Calculated properties

phonons alone in PBEsol, with the spins held in order, at 300 K predicts that MgCoZn (Imma, orthorhombic) has an electron MFP for e-ph scattering ℓ_e-ph(300 K) of 15.5 nm and an intrinsic (phonon-limited) resistivity ρ at 300 K of 10.71 uOhm cm.